Computed values

tetragonal magnesium difluoride, Cu interstitial by DD-RSH-CAM (remark: a lower state may be missing; less sure for a partly filled d or f shell; the carriers may be the host's own; a charge may not be stable; the host's gap may be too wide; this method missed its lab check) => trap level Et − Ev (+3/+2) 3.18 eV, trap depth Ec − Et (+3/+2) 11.03 eV
elemental silicon, As–C complex (As_Si–C_i), minimum-energy configuration at every charge state by r²SCAN => trap level Et − Ev (0/-1) 0.55 eV, rate of change with pressure of ET − EV for the (0/-1) level -12 meV/GPa, d(EC − ET)/dp, 0/-1 level -5 meV/GPa
rutile SnO2 [P42/mnm], N on O's site next to N on O's site, in its lowest form at each charge by DD-r2SCAN (remark: not checked against measurements) => trap level Et − Ev (0/-1) 3.15 eV, rate of change with pressure of ET − EV for the (0/-1) level 1 meV/GPa, d(EC − ET)/dp, 0/-1 level 53 meV/GPa
aluminium arsenide, Bi-on-As substitution by HSE06 (remark: not converged with the cell's size; spin-orbit coupling matters here, and is left out; a charge may not be stable) => trap level Et − Ev (+1/0) 0.09 eV, trap depth Ec − Et (+1/0) 2.00 eV